Computed values

Compound; Symmetry; Case; Functional; Result
PdCo3Fe4B4; No. 38; -; DFT (r2SCAN); "density of states within about 0.4 eV of the Fermi energy 0.567 states/eV per atom; spin polarization near the Fermi level -52.07 %; maximum site-projected spin moment 2.464 μB"
W2TiMoTe8; P3m1; -; r²SCAN+rVV10; density of states within about 0.4 eV of the Fermi energy 0.230 states/eV per atom
Ga2CuIr2CrTi2; No. 115; P-4m2 order with 67% unlike pairs; DFT (r2SCAN); "density of states within about 0.4 eV of the Fermi energy 0.433 states/eV per atom; configurational energy relative to the ordered P-4m2 structure containing 100% unlike pairs 105.4 meV/atom"
ordered Hf0.25Zr0.25Ti0.5Ge2; No. 25; -; DFT (PBEsol); density of states within about 0.4 eV of the Fermi energy 0.347 states/eV per atom
Cu4Ti2HfSi4; No. 44; +1% biaxial strain in the (010) plane, other dimensions held; DFT (r2SCAN); "density of states within about 0.4 eV of the Fermi energy 0.490 states/eV per atom; strain energy per atom 2.943 meV/atom; average in-plane normal stress (+ tensile, − compressive) 3.630 GPa"
ZrCuF6; No. 147; -; OFR2; "density of states within about 0.4 eV of the Fermi energy 0.270 states/eV per atom; spin polarization near the Fermi level -99.82 %; maximum site-projected spin moment 0.740 μB"
Co4Ta3Ge4; No. 71; -; DFT (PBEsol); "density of states within about 0.4 eV of the Fermi energy 0.589 states/eV per atom; Voigt–Reuss–Hill shear modulus 101.8 GPa; Hill Young's modulus E_H 264.8 GPa; Poisson's ratio (Voigt–Reuss–Hill average) 0.301; aggregate compressional wave velocity V_P 5.472 km s⁻¹; speed of sound (shear waves, polycrystal) 2.919 km s⁻¹"
Fe14CoPd; I4/mmm; -; DFT (PBEsol); "density of states within about 0.4 eV of the Fermi energy 0.875 states/eV per atom; spin polarization near the Fermi level 3.78 %; maximum site-projected spin moment 2.509 μB"
Ti2Si2MoC5; No. 156; P3m1 order with 12% unlike pairs; HSE12; density of states within about 0.4 eV of the Fermi energy 0.168 states/eV per atom
Hf2WNbTe8; No. 25; -; r²SCAN+rVV10; density of states within about 0.4 eV of the Fermi energy 0.429 states/eV per atom
NiPt5Fe6; No. 71; +2% biaxial strain in the (100) plane; DFT (PBEsol); "density of states within about 0.4 eV of the Fermi energy 0.780 states/eV per atom; spin polarization near the Fermi level -30.04 %; maximum site-projected spin moment 2.877 μB; strain energy per atom 7.737 meV/atom; average in-plane normal stress (+ tensile, − compressive) 4.599 GPa"
NiRhVTa5; No. 1; -; HISS; density of states within about 0.4 eV of the Fermi energy 0.549 states/eV per atom